{"formula": "β-tin", "xc": "PBE+D3(BJ)", "D(E) averaged from about 0.2 eV below to about 0.2 eV above EF [states/eV per atom]": 0.485, "avg. Fermi velocity vF [10⁵ m/s]": 12.67}
{"formula": "V", "sg": "Im-3m", "xc": "GGA-PBEsol", "D(E) averaged from about 0.2 eV below to about 0.2 eV above EF [states/eV per atom]": 1.711, "avg. Fermi velocity vF [10⁵ m/s]": 4.101, "Hill-averaged shear modulus GH [GPa]": 35.12, "VRH Young's modulus [GPa]": 99.48, "elastic stiffness coefficient c11 [GPa]": 294.9, "elastic stiffness coefficient c12 [GPa]": 149.2, "measured": "shear modulus = 46.4 GPa, Young's modulus = 131 GPa (bcc, average modulus), C11 = 232 GPa (bcc), C12 = 119 GPa (cubic, single crystal, 293 K)"}